When [Si(C6H4O2)2(OH)2]2- in aqueous media (octahedral, singlet, ligand bound by 4 phenolic O; ligand, in any protonation state: catecholate) is calculated with B3LYP-D4/C-PCM with no outer waters, the shortest bond length from Si to the ligand's phenolic O is 1.820 Å, the longest bond length from Si to the ligand's phenolic O is 1.854 Å, the shortest bond length from Si to hydroxide is 1.746 Å and the longest bond length from Si to hydroxide is 1.753 Å.